Simulation summary

formula; space group; system; theory; result
Sn0.889Hf0.111Se2; P-3m1; random alloy; DFT-HSE06; calculated E_g 1.14 eV
(101) tetragonal Zr₂FePdBi₂ surface; No. 122; top layer a half-occupied layer of ZrBi, then Pd, from the bulk band edges; DFT-HSE06; EA 3.01 eV